Simulation summary

HSE06 on r²SCAN geometries predicts that a Zn atom (bonded to 4 O; 3.84 Å from the defect) at interstitial H (charge +1; as a hydroxyl; nearest metals Zn at 2.4 Å, Zn at 2.5 Å, Zn at 2.6 Å, In at 2.7 Å and Zn at 2.9 Å) in amorphous InGaZnO4 (remark: such values missed their lab check; a learned potential made the glass; includes a lasting rearrangement of the glass) has a ⁶⁷Zn quadrupolar coupling constant C_Q of -28.0 MHz.